crystal  symmetry  system  functional  remark  result
near-interface Si vacancy bearing 2 H atoms in the HfO2/Si(001) stack  -  3.1 Å below the upper HfO2/Si(001) interface (interface 1), in the Si  DFT (r2SCAN)  one site in one model; one charge is only metastable; the passivant doesn't stay bonded at the defect; includes a wider rearrangement of the stack; its depth differs with its charge; the same calculation in HSE06 missed its lab check  transition level above valence band of Si (+3/+2) 0.88 eV; transition level above valence band of Si (+2/+1) -1.05 eV
amorphous multicomponent oxide with In, Ga and Zn cations in a mole ratio of 5:1:6  -  Zn atom (bonded to 4 O; 3.74 Å from the defect) at two interstitial H from a split H2 (charge 0; as one H on metal and a hydroxyl; the metals nearest to either H are Zn at 1.7 Å, Zn at 1.8 Å, In at 2.7 Å, Zn at 2.7 Å and Zn at 2.7 Å)  LAK on r2SCAN geometries  such values missed their lab check; a learned potential made the glass  quadrupole coupling C_Q of ⁶⁷Zn 18.9 MHz
pristine (10-10) facet of AlN  -  reaction PH3(g) → PH2* + H* (dissociative adsorption; PH2 goes to the Al atom and H to the N atom) at two bonded surface atoms (bare Al and bare N), cell area 1.23 nm²  r2SCAN+rVV10  this method missed its lab check on barriers  activation barrier (from the adsorbed state) 0.85 eV; transition-state energy (relative to the separated reactants) -0.31 eV; reverse barrier 2.17 eV
the gas-phase protolysis HfCl4 + CH3CH2OH → Hf(CH3CH2O)Cl3 + HCl  -  -  ωB97X-D3(BJ)  -  Hf-O distance (new bond in the first product) 1.87 Å; Hf-O Mayer bond order (new bond in the first product) 1.18; Hirshfeld charge on the Hf in the first product 0.70 e; H-Cl distance (new bond in the second product) 1.28 Å; H-Cl Mayer bond order (new bond in the second product) 0.99
β-trisilicon tetranitride  -  Nb on the Si site, charge -1, spin 1, about Cs symmetry, nucleus: Nb with 5 N at 1.96 to 2.60 Å, part of the defect and with the most spin  DD-PBE0 on HSE06 geometries  not checked against measurements  quadrupole coupling eQVzz/h of ⁹³Nb 39.9 MHz
aqueous [Pb(C2O4)2]²⁻  -  distorted pyramidal, with the ion at the apex, singlet, ligand bound by 4 carboxyl O; ligand, in any protonation state: oxalate  ωB97M-V/SMD//B3LYP-D4 with no outer waters  -  intrinsic atomic orbital charge on Pb 1.28 e; mean intrinsic atomic orbital charge per oxalate ligand -1.64 e
titanium monoaluminide (TiAl)  #123  L1₀, uniaxial strain perpendicular to (110), in-plane lattice clamped  RPBE  not checked against measurements; in r2SCAN an instability sets in before the peak  ideal strength in uniaxial strain (first peak of the true stress) 18.1 GPa; engineering tensile strain at the peak stress 24 %
thermal ALD of Co on Co(0001) using CoCl2 and SiH4  -  doses: 10 Pa for 2 s then 100 Pa for 10 s, with 5 s purges  a mean-field microkinetic model on rev-vdW-DF2 (worse than guessing on published processes)  this model missed its lab check; growth may be false or begin too cold, as the functionals may put it too far downhill; some by-products' volatility is assumed; the precursor would condense; the film may be impure  highest temperature of the ALD window (scanned from 50 to 400 °C) 375 °C
Al  Fm-3m  Br trapped at a vacancy, vacancies in equilibrium, under 1 bar of Br2, if no compound forms  DFT (r2SCAN)  not checked against measurements  log10 of the solubility in Br atoms per host atom (100 °C) -34.2; log10 of the solubility in Br atoms per host atom (400 °C) -20.6; log10 of the solubility in Br atoms per host atom (800 °C) -14.3
amorphous multicomponent oxide with In, Ga and Zn cations in a mole ratio of 3:1:1  -  O atom (bonded to 3 In and 1 Zn at 1.92 to 2.28 Å), pristine structure from quench run 6  DFT (r2SCAN)  such values missed their lab check; a learned potential made the glass  quadrupole coupling C_Q of ¹⁷O -1.08 MHz; field-gradient asymmetry η 0.83
wurtzite ZnO doped with Ga (12.5% of cation sites), charge-compensated by cation vacancies (6.25% of cation sites)  -  fully relaxed, single Zn39Ga6O48 SQS  hybrid DFT (HSE06)  not checked against measurements  static permittivity perpendicular to c (at fixed strain) 8.05; static permittivity along c (at fixed strain) 9.29
hydroxylated monoclinic ZrO2(001), with 7.5 bridging OH per nm², after replacing 7.5 OH per nm² by F  -  reaction OH(surface) + HF(g) → F(surface) + H2O(g), 1.07 nm² cell  r2SCAN+rVV10  not checked against measurements  mean reaction energy (from zero up to this coverage) -0.41 eV; mean reaction energy (from 5.6 per nm² up to this coverage) -0.37 eV
gas-phase silylation reaction Hf(N(CH3)2)4 + Si2H6 → Hf(N(CH3)2)3(SiH3) + SiH3N(CH3)2  -  -  PW6B95-D3(BJ)//ωB97X-D3(BJ)  not checked against measurements; the saddle lies below the separated products  activation enthalpy at 298 K (from separated reactants, singlet path) 27.6 kJ/mol
ordered Hf0.5Zr0.5O2  #7  Ti on the Hf site neighboring H in an interstitial position, polar orthorhombic phase, Hf and Zr in alternate (001) planes, charge +1, atom: Hf with 7 O at 2.02 to 2.29 Å, 2.7 Å from the defect  PBEsol ΔSCF on r2SCAN geometries  such values missed their lab check, which had only other elements; the frozen core may make Hf's shifts 10 to 20% too large  core-level Hf 4f binding-energy shift (relative to the perfect crystal) 0.20 eV
gaseous SnF(NH2)3  -  name: triamidofluorotin  G0W0@ωB97X-D3(BJ)//ωB97X-D3(BJ)  not checked against measurements  binding energy of occupied level 8 (counted from the highest, with levels of like energy grouped) 34.8 eV
Ru(0001)-p(2×2)-O (θ = 1/4, hcp sites)  -  Si atom (in C8H20N2Si; bonded to 2 N, and to O and 2 Ru of the surface) of reacted SiH2(NEt2)2 (split into C8H20N2Si (on O and Ru) and 2 × H (on Ru)), at a coverage of 0.57/nm²  RPBE ΔSCF on r2SCAN+rVV10 geometries  not checked against measurements; other products may be lower  core-level Si 2p3/2 binding-energy shift (relative to Si bonded to 2 H and 2 N in gaseous SiH2(NEt2)2, after adding the adsorbate-free surface's work function) -0.25 eV
amorphous In-Zn oxide (In:Zn = 2:1)  -  O atom (bonded to 3 In; 2.82 Å from the defect) at an O vacancy (charge +2; the missing O was bonded to 3 In and 1 Zn; nearest metals In at 2.3 Å, Zn at 2.4 Å, In at 2.7 Å, In at 2.8 Å and In at 3.0 Å)  DFT (r2SCAN)  not checked against measurements; a learned potential made the glass; includes a lasting rearrangement of the glass; without the cell's charged background, about 0.2 eV higher per unit of positive charge; with the core hole its sign may differ  initial-state O 1s binding-energy shift (relative to its element's mean in the defect-free film) -0.04 eV; initial-state O 1s binding-energy shift (relative to the same atom without the defect) 0.07 eV
the reaction WO2Cl2* → WO2Cl* + Cl* on Si-terminated tetragonal WSi2(112) precovered with 12.9 O per nm²  -  1.24 nm² cell  r2SCAN+rVV10//rev-vdW-DF2  the same calculation in rev-vdW-DF2 missed its lab check on clean surfaces' barriers; the surface itself rearranges; an adsorbed state may be short-lived; it may split as it lands; may include a further rebuilding of the surface  activation barrier from the adsorbed reactant 1.09 eV
anatase (titanium(IV) oxide)  -  Al on the Ti site neighboring F on the O site, charge +1, spin 1/2, about C1 symmetry, nucleus: Al with 5 O at 1.84 to 1.94 Å and 1 F at 1.90 Å, part of the defect, 1.94 Å from the atom with the most spin  r2SCAN on HSE06 geometries  a lower, rearranged state exists; the isotropic part lacks core polarization  isotropic ²⁷Al hyperfine coupling a -16.9 MHz; axial ²⁷Al hyperfine coupling b (A∥ = a + 2b) 0.96 MHz
the reaction RhCl3* → RhCl2* + Cl* on Rh(111) precovered with 11.9 H per nm²  -  1.01 nm² cell  rev-vdW-DF2  -  Rh-Cl distance in the transition state (breaking bond) 3.12 Å; magnitude of the transition state's imaginary frequency (rigid slab) 84 cm-1; net Bader charge on the adsorbate in the transition state -0.71 e; zero-point correction to the forward barrier -0.01 eV
OH-terminated α-Al2O3(0001) with 15.3 bridging OH nm⁻²  -  band of the antisymmetric C-H stretch of CH3 bonded to C (2 modes per cell) at the reacting site after the step O-H* + Ru(EtCp)2 → O-Ru(EtCp)* + EtCpH, 1.4 nm² surface cell  r2SCAN+rVV10  such values missed their lab check in r2SCAN+rVV10; the product may have lower forms  harmonic wavenumber of the band's lowest mode 3079 cm-1; harmonic wavenumber of the band's highest mode 3093 cm-1; harmonic wavenumber (as seen by a field normal to the surface) 3091 cm-1; harmonic wavenumber (as seen by a field parallel to the surface) 3080 cm-1
a bilayer of HfSSe (Se-Hf-S from the bottom) on GaSe in AbbA CaB stacking  -  sites lettered from the bottom, anions in capitals, strained to a common lattice  rev-vdW-DF2 with spin-orbit coupling  not checked against measurements  valence band maximum relative to the vacuum above (at 0.14 of the way from Γ to K) -5.813 eV; share of the valence band maximum on layer 1 from the bottom 80 %; share of the valence band maximum on layer 2 from the bottom 20 %; conduction band minimum relative to the vacuum above (at M) -5.140 eV; share of the conduction band minimum on layer 1 from the bottom 1 %; share of the conduction band minimum on layer 2 from the bottom 99 %
amorphous multicomponent oxide with In, Ga and Zn cations in a mole ratio of 2:3:1  -  Ga atom (with a share of the trapped electrons; neighbours O at 1.88, 1.90 and 2.02 Å; nearest metal Ga at 2.44 Å; 1.7 Å from the defect) at an O vacancy (charge 0; the missing O was bonded to 2 Ga and 1 Zn; nearest metals Ga at 1.6 Å, Ga at 1.7 Å, Zn at 2.7 Å, Ga at 3.4 Å and Zn at 3.5 Å)  HSE06 on r2SCAN geometries  such values missed their lab check; a learned potential made the glass  quadrupole coupling C_Q of ⁷¹Ga 29.9 MHz; field-gradient asymmetry η 0.45
polar orthorhombic (Pca21) Hf0.5Zr0.5O2 with Lu on 6.25% of the cation sites and compensating vacancies on 1.56% of the O sites  -  clamped to the polar phase's (111) plane at +2% biaxial strain, in its own lowest orientation, one quasi-random Hf15Zr15Lu2O63 cell  r2SCAN+rVV10  -  effective coordination number of Lu 6.3; mean bond length of Lu 2.230 Å; effective coordination number of Hf 6.6; mean bond length of Hf 2.141 Å; effective coordination number of Zr 6.5; mean bond length of Zr 2.149 Å
a-Ga-Zn-O (cation ratio Ga:Zn = 1:1)  -  O atom (bonded to 2 Ga and 1 Zn; 2.78 Å from the defect) at an O vacancy holding one H (charge -1; as H on metal; the missing O was bonded to 2 Ga and 1 Zn; nearest metals Ga at 1.4 Å, Ga at 2.0 Å, Zn at 2.0 Å, Ga at 3.3 Å and Ga at 3.5 Å)  DFT (r2SCAN)  not checked against measurements; a learned potential made the glass; metals trap two of the electrons; includes a lasting rearrangement of the glass; without the cell's charged background, about 0.2 eV higher per unit of positive charge; with the core hole its sign may differ  initial-state O 1s binding-energy shift (relative to its element's mean in the defect-free film) 0.19 eV; initial-state O 1s binding-energy shift (relative to the same atom without the defect) 0.10 eV
(CH3)2NNH2(ad) → CH3N(CH2)NH2(ad) + H(ad) on EtCp/Ir(111) (EtCp precoverage 1.9 × 10¹⁴ cm⁻²)  -  supercell area of 1.61 nm²  r2SCAN+rVV10//rev-vdW-DF2  the same calculation in rev-vdW-DF2 missed its lab check on clean surfaces' barriers  activation barrier from the adsorbed reactant 0.69 eV
germanium (Ge)  -  substitutional B neighboring substitutional S, at the measured lattice, charge 0, spin 1/2, about Cs symmetry, nucleus: Ge with 4 Ge at 2.44 to 2.45 Å, 3.95 Å from the atom with the most spin  r2SCAN on HSE06 geometries  -  net spin on the atom (in its Voronoi cell) 0.038 electrons
monoclinic HfO2  P21/c  Nb on Hf's site next to Zr on Hf's site, charge +1, atom: Zr with 7 O at 2.04 to 2.25 Å, part of the defect  HSE06 ΔSCF on r2SCAN geometries  such values missed their lab check, which had only other elements  core-level Zr 3d binding-energy shift (relative to Zr on Hf's site at charge 0) 0.27 eV
SiCl4* → SiCl3* + Cl* over Si-terminated NbSi2(10-12) in the presence of 3.9 CH3O per nm²  -  supercell area of 1.53 nm²  harmonic transition-state theory on optB88-vdW//rev-vdW-DF2  the same calculation in rev-vdW-DF2 missed its lab check on clean surfaces' barriers; may be too fast, as any rise to the separated fragments isn't counted  log10 of the forward rate constant in s⁻¹ (200 °C) 7.9; log10 of the forward rate constant in s⁻¹ (300 °C) 8.7; log10 of the forward rate constant in s⁻¹ (400 °C) 9.2; log10 of the reaction probability per collision from the gas (300 °C, if the layer doesn't block it) -2.6
gallium monoarsenide (GaAs)  -  B on the Ga site neighboring Cu on the Ga site, charge -1, Cs symmetry, local vibrational mode: the highest of 3  HSE06 at r2SCAN's lattice  -  harmonic wavenumber (64-site cell, one k-point) 557 cm-1
Cl-terminated Si0.5Ge0.5(100)-(2×1) (one Cl per dimer atom)  -  one impact of a neutral 5 eV H atom, perpendicular incidence, path 0.53 Å from Cl lying 2.0 Å above the top and 1.22 Å from Ge lying at the top itself, slab temperature 0 K  r2SCAN molecular dynamics  not checked against measurements; one trajectory, not a mean  kinetic energy of the reflected H 4.84 eV; share of its energy that the reflected H keeps 96.9 %; exit angle of the reflected H (from the normal) 72 degrees; scattering angle of the reflected H (from its incident direction) 108 degrees
HfSiO4  I41/amd  interstitial In, in the lowest form on its migration path  hybrid DFT (HSE06)  a rival form or path lies close; not checked against measurements  lowest principal value of the elastic dipole (positive if it expands the crystal) (charge +1, Fermi level at the valence band top) 14.5 eV; middle principal value of the elastic dipole (positive if it expands the crystal) (charge +1, Fermi level at the valence band top) 21.9 eV; highest principal value of the elastic dipole (positive if it expands the crystal) (charge +1, Fermi level at the valence band top) 40.8 eV